Computed values

[DFT-PBEsol] barium ruthenium rhodium phosphide BaRuRhP2 in I-4m2, no. 119, (1 0 0)-oriented surface, d_slab = 5.9 Å: calculated band gap = 0.00 eV
[DFT (r2SCAN)] CuAu-type InCuS2, Ga on the In site, site fraction 1/8: a = 3.907 Å, length of lattice vector c = 5.468 Å, average of the 4 shortest interatomic distances from the doping site = 2.316 Å, change in cell volume per atom = -1.645 %
[DFT-PBEsol] BaSrAl2 intermetallic in Cmcm, no. 63: V/N = 38.2 Å3/atom
[r2SCAN+D3(BJ)-ATM+SOC] lanthanum iridium rhodium arsenide LaIrRhAs2 in P4/nmm, no. 129, (1 0 0)-oriented surface, d_slab = 8.6 Å: work function φ = 4.00 eV
[r2SCAN-L] NaIrPb2O6 in R3, V substituting for Pb (site 1 of 2), 1 in 6: density of states within about 0.4 eV of the Fermi energy = 0.442 states/eV per atom
[HISS] Sn4Ge5Si7 in P3m1, no. 156: calculated E_LUMO − E_HOMO = 0.024 eV
[rVV10] BiNO4 in Aem2, no. 39: incompressibility = 39 GPa
[DFT-PBEsol] Al8Ni4Co2RuIr in Fmm2, no. 42 (remark: doubtful): largest single-site spin moment (m_max) = 0.233 Bohr magnetons
[r2SCAN+SOC] AgAsS in Pnma, no. 62, Bi on the As site, site fraction 1/8 (remark: doubtful: it includes the strain energy of another functional's geometry): ΔE_sub = 0.26 eV
[DFT-PBEsol] yttrium scandium indium nitride YSc2In3N6 in P4/mmm, no. 123, neutral vacant In site (site 2 of 2), pure-element reservoirs, 48-atom supercell (remark: doubtful): energy of formation = 4.31 eV
[HSE06+D3(BJ)] lead manganese bromide PbMn2Br6 in C2/m, no. 12: magnetization M = 1.11 Bohr magnetons per atom
[optB88-vdW] hafnium titanium telluride HfTiTe4 in P2/m, no. 10, freestanding sheet, 2-layer stack: density of states within about 0.2 eV of the Fermi energy = 0.312 states/eV per atom
[OFR2] BaPdZn2 intermetallic in Cmcm, no. 63: calculated band gap = 0.00 eV
[PET-MAD-S 1.6 (machine-learned potential)] barium gold antimonide BaAuSb in P63/mmc, no. 194, neutral vacant Sb site, pure-element reservoirs, 24-atom supercell: energy of formation = 2.72 eV
[DFT (r2SCAN)] cobalt silicide CoSi in Pnma, no. 62, (1 0 0)-oriented surface, d_slab = 5.3 Å: magnetization M = 0.56 Bohr magnetons per atom
[DFT (r2SCAN)] Ga3N2P in C2, no. 5: a = 10.72 Å, lattice parameter b = 4.802 Å, length of lattice vector c = 6.847 Å, density = 5.324 g cm⁻³, mean NN distance = 2.029 Å, lattice parameter β (conventional cell) = 108.4 degrees